Calculated properties

compound	space group	case	theory	remark	result
lead(II) pyrovanadate (Pb₂V₂O₇)	No. 12	(0 1 0) face	r²SCAN	-	surface formation energy 0.2 J m-2
TiTaMo intermetallic	No. 107	-	r²SCAN	-	mass density 10.75 g/cc; energy relative to the most stable decomposition products 65 meV/atom; cohesion energy 6.16 eV per atom; DOS at the Fermi level 1.36 per eV per atom
Rh₂Pd₂HgGa₃ intermetallic	No. 123	-	r²SCAN	-	net spin moment 0.0 μ_B/atom
CaZrP₂ (calcium zirconium phosphide)	No. 164	-	r²SCAN	-	atomic volume 22 Å³ per atom
W₂FeOsGe₂ (tungsten iron osmium germanide)	No. 115	-	HSEsol	-	atomic volume 15 Å³ per atom
GeSi7	P63mc	-	HSE06	-	calculated direct gap Eg^dir 0.78 eV; calculated band-gap energy (incl. SOC) 0.75 eV
perovskite gadolinium orthogallate	-	-	HSE06	-	static dielectric constant ε0 20
Y₈In₇SbO₂₄	No. 2	-	r2SCANh	-	atomic volume 13 Å³ per atom
GdRh3	R-3m	(10-14) surface	r²SCAN	-	surface formation energy 2.0 J m-2
Co₃Ge₅Sb₂O₂₀	No. 35	-	r2SCAN+U	-	atomic volume 10 Å³ per atom
Pd7Al13	P3m1	interstitial He	r²SCAN	in a cell of 20 atoms	binding energy of a single interstitial He atom -1.21 eV; ΔV_rel(He_i) 3.8 Å3
LiGdSn intermetallic	No. 186	interstitial H atom	r²SCAN	-	change in the cell's net magnetic moment due to a single hydrogen interstitial 0.34 μ_B
Re8OsSiAs20	C2/m	(110) surface	r2SCAN+rVV10	-	work function 4.9 eV
SrMn₃(P₂O₇)₂	No. 14	-	r2SCAN+U	-	heat of formation -2.6 eV per atom
AsP3S6	P-1	-	HSE06+D3	-	calculated direct gap Eg^dir 2.97 eV; calculated band-gap energy (incl. SOC) 2.72 eV; mass density 2.82 g/cc; energy relative to the most stable decomposition products 26 meV/atom
Cu₂Ti₅O₁₁ (copper titanium oxide)	No. 2	-	r2SCAN+U	-	heat of formation -2.8 eV per atom
CaAg₁₆In₁₅Se₁₆S₁₅At	No. 1	-	HSEsol	-	atomic volume 26 Å³ per atom
Ru₃Zn intermetallic	No. 11	-	r²SCAN	-	heat of formation 0.0 eV per atom
CsMgP (cesium magnesium phosphide)	No. 129	-	r2SCAN+rVV10	-	bulk modulus B 28 GPa
Mg2Sc2O5	Pbam	-	r²SCAN	-	EST (hole) 0.72 eV; position of the hole polaron level relative to the valence band edge 1.82 eV
TaRu₄Al₃ intermetallic	No. 229	-	r²SCAN	-	mass density 9.95 g/cc; energy relative to the most stable decomposition products 27 meV/atom; cohesion energy 6.24 eV per atom; DOS at the Fermi level 0.47 per eV per atom
Zn₅Re₂N₈ (zinc rhenium nitride)	No. 119	-	r²SCAN	-	bulk modulus B 131 GPa
NaLiBe₃O₄ (sodium lithium beryllium oxide)	No. 12	-	r²SCAN	-	atomic volume 9 Å³ per atom
CsAlSi₂As₄	No. 3	-	r²SCAN	-	mass density 3.48 g/cc; cohesion energy 3.37 eV per atom
Ca2SeS	R-3m	-	r2SCAN+rVV10	-	heat of formation -2.4 eV per atom
Hg₂In₈SnSe₃S₁₃	No. 160	interstitial Ag atom	r2SCAN+rVV10	may include the filling of a band	binding energy of a single interstitial Ag atom 0.10 eV
Sb₂O₄(SO₄)	No. 2	-	HSE06	-	heat of formation -1.2 eV per atom
L12 yttrium trialuminide	No. 221	-	r²SCAN	-	atomic volume 19 Å³ per atom
HgZnSeS	No. 160	interstitial Ag atom	r2SCAN+rVV10	may include the filling of a band	binding energy of a single interstitial Ag atom -1.73 eV
In₇Ga₈Al₁₆IrO₄₈	No. 3	(1 0 0) face	r²SCAN	-	surface formation energy 0.6 J m-2
TlBa₄In₃O₁₀ (thallium barium indium oxide)	No. 28	(1 1 1) face	r²SCAN	-	surface formation energy 1.0 J m-2
Zn11I2O18	P-3	-	r²SCAN	-	atomic volume 11 Å³ per atom